hexagonal La2O3 (P-3m1, #164), fluorine-vacancy pair (FO–VLa), lowest-energy configuration for each charge state; DD-r2SCAN (remark: not checked against measurements); lowest principal value of the force dipole tensor at defect charge q = -2, Fermi level at the top of the valence band (positive when it dilates the crystal): 4.1 eV; middle principal elastic dipole moment at charge -2, Fermi level at VBM (sign convention: positive expands the crystal): 7.0 eV; largest principal value of the elastic dipole tensor in charge state -2 with the Fermi level at the VBM (positive for lattice expansion): 8.0 eV
methylated a-SiO2 representing SiOCH, with surface densities of 2.8 nm⁻² for Si-CH3 and 1.4 nm⁻² for OH, inhibitor layer of 1,3-diisopropylimidazol-2-ylidene (bound by IiPr + H* → C9H17N2*), 1.45 nm² surface unit cell; optB88-vdW//r2SCAN+rVV10 (remark: r2SCAN+rVV10 missed its lab check on layers' densities and losses; one more molecule would fit; one patch of a glass that a learned potential made; the slab may have a lower form); coverage at saturation, defined by site exhaustion or by further molecules gaining over 0.5 eV less than the first: 0.7 molecules per nm²